Al2O3 on the As-terminated In0.5Ga0.5As(001) surface, As atom (bonded to 1 H at 1.51 Å, 1 Al at 2.44 Å, 1 Ga at 2.53 Å and 1 In at 2.65 Å; bonded to the added H; 1.4 Å into the In0.5Ga0.5As from the interface) at a regular As-As bond with added H (charge +1; 1.4 Å into the In0.5Ga0.5As from the interface) in a stack by r2SCAN ΔSCF on HSE06 geometries (remark: atoms' shifts narrowly missed their lab check; one small model of the interface; the alloy is an ordered stand-in) => As 3d core-level shift relative to the same atom in the defect-free structure 0.53 eV
zinc-blende GaAs, Si_{Ga}–Va_{Ga}, charge -2, atom: As with 3 Ga at 2.42 Å, 2.2 Å from the defect by PBEsol ΔSCF on r2SCAN geometries (remark: such values missed their lab check; one k-point can split like atoms by about 0.3 eV) => ΔEB(As 3d) relative to the perfect crystal -1.05 eV
CuAu-I ordered InGaAs2 (P-4m2), S on As's site, In and Ga in alternate (001) planes (the real alloy is mostly random), charge +1, atom: As with 2 Ga at 2.48 Å and 2 In at 2.61 to 2.64 Å, 4.1 Å from the defect by r2SCAN ΔSCF (remark: such values missed their lab check; one k-point can split like atoms by about 0.3 eV) => ΔEB(As 3d) relative to the perfect crystal 0.28 eV, initial-state As 3d binding-energy shift with respect to the pristine crystal 0.27 eV, core-hole screening component of the arsenic 3d XPS chemical shift vs. the defect-free crystal 0.01 eV